Crystal  Space group  System  Functional  Volume [Å³/atom]
Pt2Ge2TeS  P21  at 20 GPa  PBEsol  16.7
ScTiSi  P4/nmm  -  PBEsol  17.6